Computed values

Mg₆Be₂₄Se₂₅S₅ in P4̄m2, (100)-oriented surface | r2SCAN+rVV10 | surface energy per unit area 0.71 J m-2
La₃Y₉Sc₇Ga₁₂SbO₄₈ in R3, (022̄1)-oriented surface | r2SCAN (remark: may be polar) | surface energy per unit area 1.43 J m-2
GaGeCN in P3m1, (112̄0)-oriented surface | r2SCAN | surface energy per unit area 2.17 J m-2
KGaS₂ (potassium thiogallate) in C2/c, (001)-oriented surface | r2SCAN+rVV10 | surface energy per unit area 0.37 J m-2
NaCu3O2 in Ibam, (010) surface | r2SCAN | surface energy per unit area 0.44 J m-2
Ca₇ZrTi₈N₁₆ in P4mm, (201)-oriented surface | r2SCAN | surface energy per unit area 1.15 J m-2
chalcopyrite magnesium silicon arsenide, (110)-oriented surface | r2SCAN | surface energy per unit area 0.73 J m-2
Li₂EuHfF₈ in I4̄, (100)-oriented surface | r2SCAN | surface energy per unit area 0.52 J m-2
TlPb₂LaSnSe₅ in R3m, (112̄0)-oriented surface | r2SCAN | surface energy per unit area 0.46 J m-2
AgTe₇ in C2, (102̄)-oriented surface | r2SCAN+rVV10 | surface energy per unit area 0.34 J m-2
V2Rh2Ge9 in Imm2, (101) surface | r2SCAN (remark: may be polar) | surface energy per unit area 1.26 J m-2
CuGaGeSiP₄ in I4̄, (112)-oriented surface | r2SCAN (remark: may be polar) | surface energy per unit area 1.16 J m-2
HgCdTe2 in I-42d, (110) surface | r2SCAN | surface energy per unit area 0.20 J m-2
SrWO₂N in Pmma, (011)-oriented surface | r2SCAN | surface energy per unit area 1.37 J m-2
Y₂Tc₃Rh in P6₃/mmc, (101̄2)-oriented surface | PBEsol | surface energy per unit area 2.19 J m-2
CaIn₄Te₃ in I4/mcm, (110)-oriented surface | r2SCAN | surface energy per unit area 0.22 J m-2